Compound  Case  Method  Remark  Q_Bader of Si (ground state) [e]  Bader charge on core-ionised Si, counting the hole's positive charge [e]
bare NiSi (010) substrate (Pnma axes, b < a, c)  surface Si atom (bonded to 4 Ni and Si, and to N of the adsorbate; level with the adsorbate-free surface's top heavy atom) beside intact adsorbed SiH3(NMe2), adsorbate coverage of 0.89 per nm²  r²SCAN on r²SCAN+rVV10 geometries  the thin slab distorts; the surface is metastable, as it has a lower form  0.78  0.03
H-terminated Si(111) (one H per top-layer Si atom)  surface Si atom (bonded to 3 Si, and to S of the adsorbate; level with the adsorbate-free surface's top heavy atom) beside reacted atomic S (turned into SH (with H from the slab, on Si)), adsorbate coverage of 0.87 per nm²  r²SCAN on r²SCAN+rVV10 geometries  other products may be lower  0.50  -0.84